DFT (r2SCAN) gives AcSb5O12 in R-3m an electrons per atom (filled shells, Ac 6d) of 1.0, a band centre from the valence band top (filled shells, Ac 6d) of -2.51 eV, an electrons per atom (filled shells, Ac 5f) of 0.4, a band centre from the valence band top (filled shells, Ac 5f) of -2.40 eV, an electrons per atom (filled shells, Sb 5s) of 1.0 and a band centre from the valence band top (filled shells, Sb 5s) of -6.39 eV.

r2SCAN+rVV10 predicts that LaCoSn2Bi in #123 has an electrons per atom (filled shells, Sn 5s) of 1.5, a band centre from the Fermi level (filled shells, Sn 5s) of -7.73 eV, an electrons per atom (filled shells, Sn 5p) of 2.4, a band centre from the Fermi level (filled shells, Sn 5p) of -3.30 eV, an electrons per atom (filled shells, Bi 6s) of 1.7 and a band centre from the Fermi level (filled shells, Bi 6s) of -10.87 eV.

r2SCAN+rVV10 gives CsRbTe5 in #8 a bulk modulus of 17 GPa.

r2SCAN+rVV10 shifted to the HSE06 gap predicts that C13H16O4 in #2 has an onset of direct absorption at 1 per μm of 3.73 eV, a theoretical onset above band gap of 0.02 eV, an onset of direct absorption at 10 per μm of 3.77 eV, a direct absorption at 589 nm of 0.00 per μm and an efficiency of an ideal solar cell 0.5 μm thick by direct absorption of 0.5 %.